DFT results

At the B2GP-PLYP-D3(BJ)//ωB97X-D3(BJ) level, the gas-phase electron-impact dissociative ionization e + SnH2I → SnHI⁺ + H + 2e (remark: not checked against measurements) shows a thermochemical threshold energy at 0 K of 10.14 eV.